Simulation summary

DFT-r2SCAN run on Mg2ZrFe9 in R-3m finished: Zr 4d PDOS per atom integrated over occupied states = 3.1, occupied Zr 4d band center relative to the Fermi level = -2.40 eV, Fe 3d PDOS per atom integrated over occupied states = 6.8, occupied Fe 3d band center relative to the Fermi level = -2.43 eV